First-principles data

gas-phase reaction ZrF₄ + HI → ZrF₃I + HF / CCSD(T)//ωB97X-D3(BJ) (remark: the same calculation in ωB97M-V missed its lab check on activation energies; the saddle lies below the separated products; its basis overbinds saddles with such heavy atoms, so the barrier is probably too low) / activation enthalpy at 298 K (from separated reactants, singlet path) 28.8 kJ/mol
grain-boundary Mn in fcc Cu, S11 (113)[11̄0] symmetric tilt boundary, areal solute density 1/0.85 nm⁻² / PBEsol (remark: only its sign in r2SCAN was checked against measurements) / Rice-Wang change in the work of separation per solute atom (negative if embrittling) (solute at its most stable site on either fracture surface) 0.17 eV
α-cristobalite SiO2(101) with 4.9 single silanols per nm², In atom (in C6H20InN3; bonded to 3 N, and to 2 O of the surface) of reacted In(NMe2)3 (turned into C6H20InN3 (with H2 from the slab, on O)), coverage 0.61 per nm² / HSE06 ΔSCF on r2SCAN+rVV10 geometries (remark: its lab check passed, but had no case like this; its calibration, in a metal, may not carry over; other products may be lower) / core-level In 3d5/2 binding energy (from the vacuum level of the adsorbate-free surface, calibrated to one measured line) 450.78 eV
Ge4Se3S in P-1, C on Ge's site, an ordered alloy, on the 2i site with 3 Se neighbours at a mean 2.55 Å / r2SCAN+rVV10 with HSE06 band edges (remark: a charge may not be stable) / transition level above valence band (+2/+1) 0.12 eV / transition level below conduction band (+2/+1) 1.33 eV
w-aluminum nitride, interstitial chromium diffusion, path: the lowest for long-range travel within one plane, charge 0 / r2SCAN (remark: a change of spin could lower the barrier; the supercell may bias an open shell's anisotropy; not checked against measurements) / migration barrier at a hydrostatic volume change of -1.5% 1.203 eV / migration barrier at a hydrostatic volume change of +1.5% 0.837 eV / migration barrier at +2% biaxial strain in the (001) plane 0.989 eV / migration barrier at -1% strain under uniaxial stress along [100] in the most favourable orientation 0.967 eV / migration barrier at +1% strain under uniaxial stress along [100] in the most favourable orientation 1.009 eV
the gas-phase dissociative electron attachment e⁻ + CH2=NH → CH2 + NH⁻, parent molecule: methanimine / B2GP-PLYP-D3(BJ)//ωB97X-D3(BJ) (remark: not checked against measurements) / thermochemical threshold energy at 0 K 6.36 eV
amorphous mixed oxide of indium, gallium and zinc in the atomic proportions 10:1:1, O atom (bonded to 3 In and 1 Zn; 3.43 Å from the defect) at interstitial H (charge +1; as a hydroxyl; nearest metals In at 2.5 Å, In at 2.7 Å, Ga at 2.7 Å, In at 2.8 Å and In at 2.9 Å) / HSE06 on r2SCAN geometries (remark: such values missed their lab check; a learned potential made the glass; includes a lasting rearrangement of the glass) / quadrupole coupling C_Q of ¹⁷O 1.43 MHz
the gas-phase reaction ZrCl3(dmae) → ZrCl3 + dmae, dmae: 2-dimethylaminoethoxo / a collision-limit estimate on CCSD(T)//PBE0-D3(BJ) (remark: not checked against measurements) / log10 of an upper bound on the high-pressure rate constant in s⁻¹ (200 °C) -41.5 / log10 of an upper bound on the high-pressure rate constant in s⁻¹ (300 °C) -30.7 / log10 of an upper bound on the high-pressure rate constant in s⁻¹ (400 °C) -23.1
first transition state in the aqueous oxidation of the Si-As bond of Si(OH)3-AsH2 (a cluster model of arsenic-doped silicon) by HO2⁻, 3 further explicit waters, etchant at 1 mol/L, multistep oxidation; at this point: Si-O forms / B3LYP-D4/C-PCM / Si-As distance (bond to the leaving group) 2.376 Å / magnitude of the imaginary frequency 106 cm-1 / Si-O distance (forming bond) 2.433 Å / angle between the forming bond and the bond to the leaving group 78 degrees
melt-quenched amorphous InGaZnO₄ (quench rate 270 K/ps), O atom (bonded to 2 In and 2 Zn at 2.05 to 2.13 Å), melt-quench model no. 5, without defects / HSE06 on r2SCAN geometries (remark: such values missed their lab check; a learned potential made the glass) / quadrupole coupling C_Q of ¹⁷O 2.70 MHz
amorphous mixed oxide of indium, gallium and zinc in the atomic proportions 2:2:1, Zn atom (bonded to 4 O at 1.94 to 2.09 Å), melt-quench model no. 4, without defects / r2SCAN with semicore states (remark: such values missed their lab check; a learned potential made the glass) / quadrupole coupling C_Q of ⁶⁷Zn -21.5 MHz
Si0.5Ge0.5(100), with OH on each dimer's Si and H on its Ge, on alternate sides of the row, reaction O-H* + SiMe3(NMe2) → O-SiMe3* + HNMe2 (SiMe3(NMe2) = (dimethylamino)trimethylsilane), 1.22 nm² cell / r2SCAN+rVV10 (remark: this method missed its lab check on barriers; one random arrangement of the alloy) / activation barrier (from the adsorbed state) 0.49 eV / transition-state energy (relative to the separated reactants) -0.38 eV